Simulation summary

PBEsol+DMFT gives HfCrN (P4/nmm) a largest persistent d-electron local moment in the paramagnet of 0.352 μ_B and a maximum instantaneous local moment of a d shell of 2.015 μ_B.

PBEsol+DMFT predicts that Fe substituting for Mn (14-fold site) in Mn4Co5Ni (P4/mmm) (25% Fe) has a largest persistent d-electron local moment in the paramagnet of 3.330 μ_B and a maximum instantaneous local moment of a d shell of 3.539 μ_B.

PBEsol+DMFT gives In substituting for Ge in Sr2MnGe2OS6 (P-421m) (1 in 8) (remark: not the ground state) a largest persistent d-electron local moment in the paramagnet of 4.735 μ_B and a maximum instantaneous local moment of a d shell of 4.765 μ_B.

PBEsol+DMFT gives Sc₂CrH₆ (No. 225) a largest persistent d-electron local moment in the paramagnet of 0.000 μ_B and a maximum instantaneous local moment of a d shell of 1.624 μ_B.

PBEsol+DMFT gives a slab model of the (001) surface of Pb₂RuBiO₆ (around 8 Å in thickness, indices relative to the ordered structure's axes, outermost Pb exchanged for Sr) a largest persistent d-electron local moment in the paramagnet of 2.334 μ_B and a maximum instantaneous local moment of a d shell of 2.656 μ_B.

PBEsol+DMFT predicts that La₂Rh₂In (100) (No. 127) (3.8-Å-thick slab) has a largest persistent d-electron local moment in the paramagnet of 0.053 μ_B, a maximum instantaneous local moment of a d shell of 1.198 μ_B and a quasiparticle mass enhancement 1/Z of 1.027.

PBEsol+DMFT gives HfNiP (No. 62) a largest persistent d-electron local moment in the paramagnet of 0.039 μ_B and a maximum instantaneous local moment of a d shell of 0.988 μ_B.

PBEsol+DMFT predicts that zinc at the nickel position (Zn_Ni) in Sc₃Ru₂Ni (No. 123) (on 1 of 4 sublattice sites) has a largest persistent d-electron local moment in the paramagnet of 0.062 μ_B and a maximum instantaneous local moment of a d shell of 1.425 μ_B.